compound & system & theory & remark & mean ICOHP in the starting surface of the silver–silver back bonds that remain intact, surface Ag subsequently bonded to 1 added H [eV] & mean ICOHP of remaining silver–silver back bonds after the modification at surface Ag attached to 1 added H [eV] \\
\hline
H-covered Ag(111) at a coverage of 1.2 H atoms/nm², starting from the clean surface & 0.86 nm² cell & r²SCAN+rVV10 & from a provisional projection & -0.62 & -0.57 \\